DFT results

Task: estimate the r²SCAN+rVV10 result for the band of the Si-O stretch of OH bonded to Si (the lower in wavenumber of 2 such; one mode per cell) at the reacting site after the step O-H* + O-Hf(OH)3* → (O)2Hf(OH)2* + H2O (earlier: HfCl4 binds at O-H and loses Cl as HCl, then H2O replaces the grafted group's Cl with OH, releasing HCl (three times)) on a-SiO2 terminated by OH at an areal density of 4.1 nm⁻² (1.5 nm² cell) (remark: such values missed their lab check in r2SCAN+rVV10; one small patch, and a learned potential made the glass; the product may have lower forms).
Answer: band position (harmonic approximation) 1011 cm⁻¹ and harmonic frequency with H replaced by D 1011 cm⁻¹